Simulation summary

Formula & Space group & System & Functional & Remark & Result \\
\hline
Mg5Cu2O7 & I4/mmm & - & SevenNet-0 (machine-learned potential) & without LO-TO splitting & highest zone-center phonon 511 cm⁻¹ \\
ordered Si$_{0.5}$Ge$_{0.5}$ & P$\bar{6}$m2 & -1.5% biaxial strain in the (10-10) plane, other dimensions held & hybrid DFT (HSE06) & - & computed smallest direct gap 0.949 eV \\